First-principles data

## NbCsRb2O4 (No. 40)
vdW-DF2 results
electron effective mass m*: 0.55 m₀

## BaAl2Ga2O7 (P63/m), at 4.5 GPa
rev-vdW-DF2 results
electron effective mass m*: 0.37 m₀

## Si4H8N2S2 (No. 15), (100)-plane biaxial strain: -2%
rVV10 results
electron effective mass m*: 1.29 m₀

## GaHg2NaS4 (No. 121), (001)-plane biaxial strain: +0.75%
LDA results
electron effective mass m*: 0.11 m₀

## monoclinic indium niobate, uniaxial strain ∥ [100]: +1.6%, transverse dimensions constant
r2SCAN results
electron effective mass m*: 1.12 m₀

## AlAg2NaF6 (No. 225), under 1.5 GPa
LDA results
electron effective mass m*: 0.44 m₀

## GaInS2 (No. 156)
TASK results
electron effective mass m*: 0.28 m₀

## CaLa2SiO6 (R-3)
r2SCAN results
electron effective mass m*: 2.86 m₀

## MgC4O4 (No. 141)
MS0 results
electron effective mass m*: 1.54 m₀

## CdMgS2 (I-42d)
HSE06 results
electron effective mass m*: 0.24 m₀

## Ba2CPNIBr (No. 6)
r2SCAN results
electron effective mass m*: 1.58 m₀

## Al6Ba4O12Te (No. 217), in the Sr4Al6O12Te lattice
r2SCAN results
electron effective mass m*: 0.38 m₀

## RhAuO2 (No. 166), shear strain of +3.6% between the [1-100] and [0001] directions
BLYP results
remark: doubtful
electron effective mass m*: 0.48 m₀

## Rb3RhH6 (Fm-3m)
mBEEF results
electron effective mass m*: 0.58 m₀

## BeZn3S2Se2 (R3m)
PBEsol results
electron effective mass m*: 0.16 m₀

## LiHg2InSe2S2 (P-4), -1% biaxial strain in the (001) plane
r2SCAN results
electron effective mass m*: 0.14 m₀

## Cr2SrO5 (No. 11)
HSE06 results
electron effective mass m*: 3.55 m₀

## AuAgK2O2 (No. 12)
r²SCAN+D3(BJ) results
electron effective mass m*: 0.91 m₀

## TiSi2O6 (No. 21), under 5 GPa
r2SCAN results
remark: doubtful
electron effective mass m*: 3.10 m₀

## CH2ClI (Pna21), -0.5% biaxial strain in the (001) plane
HSE06+D3(BJ) results
electron effective mass m*: 1.26 m₀

## Si2GeC3 (No. 8), (100)-plane biaxial strain: -1.6%
PBEsol results
remark: doubtful
electron effective mass m*: 0.41 m₀

## LaAuO2 (Pnnm), +1.5% biaxial strain in the (010) plane
optB88-vdW results
electron effective mass m*: 0.47 m₀

## MnLa2CdO6 (No. 146), R3 ordering, 57% unlike pairs
r²SCAN+rVV10 results
electron effective mass m*: 1.39 m₀

## chalcopyrite ZnSiP2 (I-42d)
mBJ results
electron effective mass m*: 0.38 m₀
expt.: electron mass 0.11 m_e

## Al3AgP2Se2 (No. 115)
PBEsol results
electron effective mass m*: 0.39 m₀

## TlHgCsCl6 (No. 149)
r2SCAN results
electron effective mass m*: 1.03 m₀

## Ba2HFBr2 (No. 115)
MS2 results
electron effective mass m*: 0.56 m₀

## sulfur (No. 2)
rev-vdW-DF2 results
remark: doubtful
electron effective mass m*: 1.05 m₀

## TlInF6 (R-3)
TASK results
electron effective mass m*: 0.66 m₀

## carbon dioxide phase I
r²SCAN+D4 results
electron effective mass m*: 0.70 m₀

## CuAg4Cl5 (No. 160)
MGGAC results
electron effective mass m*: 0.35 m₀

## AgRb2P (No. 63)
r2SCAN results
electron effective mass m*: 0.43 m₀